Calculated properties

Task: estimate the r²SCAN result for an O atom (bonded to 2 Ga and 1 Zn; 3.09 Å from the defect) at an O vacancy (charge +2; the missing O was bonded to 2 In and 1 Ga; nearest metals Ga at 2.0 Å, Ga at 2.4 Å, In at 2.4 Å, In at 3.0 Å and Ga at 3.0 Å) in In-Ga-Zn oxide (amorphous, 1:3:2 metal atomic ratio) (remark: such values missed their lab check; a learned potential made the glass; includes a lasting rearrangement of the glass; the sign means little, as η is near 1).
Answer: ¹⁷O quadrupole coupling constant (C_Q) 5.38 MHz and electric-field-gradient (EFG) asymmetry η 0.95

Q: What does HSE06 ΔSCF on r2SCAN+rVV10 geometries give for a C atom (bonded to H, O and 2 C) of intact adsorbed AlMe2(OiPr) on (0001) surface of α-quartz (SiO2) with 9.7 geminal silanol groups per nm² (coverage 0.70 per nm²) (remark: not checked against measurements)?
A: The C 1s XPS chemical shift vs. C bonded to H, O and 2 C in gaseous dimethylaluminium isopropoxide is -0.32 eV.

Task: estimate the detailed balance with unit sticking on r2SCAN+rVV10//rev-vdW-DF2 result for SiBr3Cl adsorbate on the silicon-terminated (112) face of tetragonal-phase WSi2 (remark: the same calculation in rev-vdW-DF2 missed its lab check on binding energies).
Answer: log10(k_d/s⁻¹) for desorption at 200 °C 11.9, log10(k_d/s⁻¹) for desorption at 300 °C 12.7 and log10(k_d/s⁻¹) for desorption at 400 °C 13.2

Task: estimate the r²SCAN result for the H–vacancy complex (H_i–V_Se) in 2H-Se2W (2H polytype, at the measured lattice, charge +1, C3v symmetry, atom: the defect's H, with 3 W as neighbours).
Answer: largest principal self-force constant with all other atoms frozen 4.03 eV/Å², self-force constant along the middle principal axis with the rest of the lattice frozen 2.49 eV/Å², lowest eigenvalue of the single-atom Hessian (all other atoms frozen) 2.42 eV/Å² and harmonic zero-point energy difference (H minus D) 48 meV

Q: What does HSE06 on r2SCAN geometries give for a Zn atom (neighbours O at 1.88, 1.92 and 2.00 Å; nearest metal Ga at 3.10 Å; 2.35 Å from the defect) at an O vacancy (charge +1; the missing O was bonded to 1 In, 1 Ga and 1 Zn; nearest metals Ga at 1.9 Å, Zn at 2.3 Å, In at 2.5 Å, Ga at 3.2 Å and Zn at 3.2 Å) in In-Ga-Zn oxide (amorphous, 1:2:1 metal atomic ratio) (remark: not checked against measurements; a learned potential made the glass; the isotropic part lacks core polarization; this form is never the stable one in HSE06)?
A: The Fermi contact term a_iso for ⁶⁷Zn is 13.5 MHz, the principal value of A(⁶⁷Zn) with the smallest magnitude is 11.8 MHz, the ⁶⁷Zn hyperfine principal value (intermediate in magnitude) is 13.0 MHz and the largest-magnitude principal value of the ⁶⁷Zn hyperfine tensor is 15.8 MHz.

Q: What does LAK on r2SCAN geometries give for an O vacancy (charge +1; the missing O was bonded to 1 In, 1 Ga and 2 Zn; nearest metals Ga at 1.6 Å, In at 2.1 Å, Zn at 2.5 Å, Zn at 2.5 Å and Zn at 3.7 Å) in a-InGaZnO4 cooled at a rate of 3 × 10¹² K/s (remark: not checked against measurements; a learned potential made the glass; this form is never the stable one in HSE06)?
A: The second-moment width √M_2 of the full In, Ga and H ESR hyperfine envelope is 99.7 mT, the rms EPR linewidth ΔB_rms (whole pattern, In, Ga and H hyperfine structure, top-contributing nucleus left out) is 27.3 mT and the spin participation ratio (as a fraction of a cell of about 170 atoms) is 0.035.

Q: What does r2SCAN+rVV10//rev-vdW-DF2 give for the reaction Al(acac)(CH3)* → Al(CH3)* + acac* on Cu(111) (acac: acetylacetonate) (remark: the same calculation in rev-vdW-DF2 missed its lab check)?
A: The E_TS − E_IS, with the adsorbed reactant as initial state is 1.86 eV.

Q: What does rev-vdW-DF2//r2SCAN+rVV10 give for the removal of one surface atom as MoCl3(g) on Mo(110), with half a layer of O in threefold hollows (2×1), after adsorbing 10.7 Cl per nm² (1.12 nm² cell) (remark: not checked against measurements; a rebuilt layer, which a real surface needn't reach; an upper bound)?
A: The lowest-energy removal cost among the sites examined, any ligands taken off the surface is 2.26 eV.

Q: What does HSE06 (relaxed in HSE06) give for oxygen interstitial defect in a-Ga-Zn-O, Ga/Zn = 5/1 (at a site where it rests at charge 0 as a peroxide ion, with O bonded to Ga at 2.00 Å, Zn at 2.32 Å, and O bonded to Ga at 1.89 Å, Ga at 1.93 Å) (remark: a learned potential made the glass; not checked against measurements, and a related check on crystals missed; the RPA puts such levels lower in energy; one site in one model)?
A: The trap depth E_c − E_t (0/2-) is 1.72 eV.

Task: estimate the harmonic transition-state theory on RPBE//rev-vdW-DF2 result for the reaction CH4* → CH3* + H* on Rh(111) precovered with 7.9 CH3 per nm² (1.01 nm² cell) (remark: the barrier may be too high, as the path starts above the reactants' lowest state; the layer rearranges into a higher form than its reference, and a lower one may exist; the search may have missed a lower arrangement of the layer).
Answer: log10(k_f/s⁻¹) at 200 °C -12.7, log10(k_f/s⁻¹) at 300 °C -8.8, log10(k_f/s⁻¹) at 400 °C -6.1 and log10 γ (reaction probability per gas-phase collision with the surface, no blocking by the layer, 300 °C) -21.9

Q: What does r2SCAN+rVV10 give for the (101) surface of tetragonal (P42/nmc) Hf0.5Zr0.5O2 (indexed on the primitive cell, with water at a chemical potential of -1.0 eV from a free molecule's energy at 0 K, lowest termination found) (remark: not checked against measurements)?
A: The water coverage is 6.7 H2O per nm².

Q: What does r²SCAN give for interstitial Mo in CoSi2 [Fm-3m] (remark: not checked against measurements)?
A: The defect formation energy relative to the lowest-energy Mo site at the Co-rich limit where a native defect becomes spontaneous is 0.00 eV, the defect formation energy relative to the lowest-energy Mo site at the Si-rich limit where a native defect becomes spontaneous is 0.00 eV and the defect formation energy relative to the lowest-energy Mo site, with chemical potentials halfway between their extremes is 0.00 eV.

Q: What does r2SCAN+rVV10 give for HfO2:Al (Pca2₁, 6.25% cation-site substitution, 1.56% of O sites vacant for charge balance) ((111) film at +2% biaxial strain, one quasi-random Hf30Al2O63 cell, uniform polarization reversal through the tetragonal structure) (remark: the tetragonal structure is distorted)?
A: The mean anion displacement relative to the cations is 0.389 angstrom and the Z* of an anion averaged over its travel is -1.92 e.

Q: What does transition-state theory on HSE06-D3(BJ)//r2SCAN+rVV10 give for the reaction Hf(OtBu)4 → Hf(OtBu)3* + OtBu* (Hf(OtBu)4 = tetrakis(tert-butoxo)hafnium) on amorphous TiO2 with 4.1 OH per nm² (1.46 nm² cell, gas at 10 Pa) (remark: r2SCAN+rVV10 missed its lab check on sticking probabilities; crowded by its periodic images; one patch of a glass that a learned potential made)?
A: The base-10 logarithm of the unimolecular rate constant from the adsorbed state in s⁻¹ at 250 °C is 9.9.

Q: What does r2SCAN+rVV10 give for HfO2:Sc (Pca2₁, 6.25% cation-site substitution, 1.56% of O sites vacant for charge balance) (stress-free, one quasi-random Hf30Sc2O63 cell, single domain, axis 1 the long one and 3 along the polarization as counted from fluorite) (remark: not checked against measurements)?
A: The piezoelectric tensor component e33 is -1.25 C/m², the piezoelectric tensor component e31 is -1.37 C/m², the piezoelectric tensor component e32 is -1.34 C/m², the piezoelectric tensor component e15 is -0.20 C/m² and the piezoelectric tensor component e24 is 0.61 C/m².

Q: What does HSE06 ΔSCF give for a Ga atom (bonded to 4 As at 2.48 to 2.50 Å; 8.4 Å into the In0.5Ga0.5As from the interface) in a stack of Al2O3 on In0.5Ga0.5As(001) (As-term.) (remark: atoms' shifts narrowly missed their lab check; one small model of the interface; the alloy is an ordered stand-in)?
A: The gallium 2p binding energy minus its average over the interior of the In0.5Ga0.5As is 0.01 eV.